DFT results

β-Ga₂O₃, pair made of a vacancy on the Ga sublattice and an In-for-Ga substitution (VGa–InGa), charge -2, spin 1/2, on the Ga site with 4 O at a mean 1.84 Å and the Ga site with 6 O at a mean 2.00 Å, about Cs symmetry, nucleus: Ga with 6 O at 1.93 to 2.06 Å, part of the defect, 3.59 Å from the atom with the most spin by DD-PBE0 on HSE06 geometries (remark: the isotropic part lacks core polarization) => ⁶⁹Ga isotropic hyperfine coupling -1.21 MHz, anisotropic part (A∥ − a_iso)/2 of the ⁶⁹Ga hyperfine interaction 0.41 MHz
beryllium-doped AlP (F-43m) with a dopant concentration of 7.6×10²⁰ atoms/cm³ (3.12% of the aluminum replaced), periodic array of neutral dopants, at the undoped r2SCAN lattice, no spin-orbit coupling by DFT-r2SCAN (remark: not checked against measurements) => p/N_A 1
gaseous BMe3(thf), name: trimethyl(tetrahydrofuran)boron by ωB97M-V without VV10//ωB97X-D3(BJ) => molecular dipole moment 4.63 D
α-cristobalite SiO2(101) with 4.9 single silanols per nm², band of the O-H stretch of hydrogen-bonded OH bonded to Si (the highest in wavenumber of 4 such; one mode per cell) at the reacting site before the step Si-O-H* + HfCl4 → Si-O-HfCl3* + HCl (earlier: SiCl4 binds at O-H and loses Cl as HCl, then H2O replaces the grafted group's Cl with OH, releasing HCl (three times)), 1.6 nm² cell by rev-vdW-DF2 (remark: such values missed their lab check in r2SCAN+rVV10) => ω_harm 3505 1/cm
β-Si3N4(0001) with 6.0 OH and 6.0 NH per nm², etch step (*N)2(*NH)SiF + HF(g) → (*N)2SiF2···*NH2 (HF adding across the Si-N back bond (to *NH)), 1.50 nm² cell by transition-state theory on HSE06-D3(BJ)//r2SCAN+rVV10 with a ωB97M-V cluster correction (remark: r2SCAN+rVV10 missed its lab check on barriers; the surface is metastable, as it has a lower form) => log base 10 of the per-second reaction rate constant of the adsorbed species at 25 °C -11.5, log base 10 of the per-second reaction rate constant of the adsorbed species at 250 °C -1.3, log base 10 of the per-second reaction rate constant of the adsorbed species at 600 °C 4.1
NH₂/H-terminated AlN(101̄0) (one NH₂ on each surface Al, one H on each surface N), band of the antisymmetric N-H stretch of NH2 bonded to Hf (2 modes per cell) at the reacting site before the step N-H* + N-Hf(NH2)3* → (N)2Hf(NH2)2* + NH3 (earlier: HfCl4 binds at N-H and loses Cl as HCl, then NH3 replaces the grafted group's Cl with NH2, releasing HCl (three times)), 0.9 nm² cell by DFT-PBEsol (remark: another conformer than in r2SCAN+rVV10) => ⟨d⟩ of the stretching bonds 1.022 Å
low-density amorphous structure of InGaZnO₄ at 5.53 grams per cubic centimetre, O atom (neighbours Zn at 1.96 Å (which has 4 O), In at 2.05 Å (6 O), In at 2.07 Å (6 O)), defect-free, quenched sample 8, 1 eV broadening, energy scale calibrated to ZnO's measured peak by r2SCAN with half a core hole (remark: not checked against measurements; a learned potential made the glass) => oxygen K-edge photoabsorption cross section at peak 1 of 3 1.12 Mb, absolute height of the 2nd of 3 peaks in the oxygen K-edge absorption spectrum 0.88 Mb, σ_peak (O K-edge XAS, peak 3 of 3) 0.87 Mb
(110)-oriented silicon with hydrogen surface termination outside the reaction site, band of the Si-H stretch of SiH bonded to three Si (3 modes per cell) beside the reacting site before the step SiHCl3(g) → SiHCl2* + Cl* (at two bonded surface atoms (bare Si and bare Si)), 1.3 nm² cell by rev-vdW-DF2 => ⟨d⟩ of the stretching bonds 1.507 Å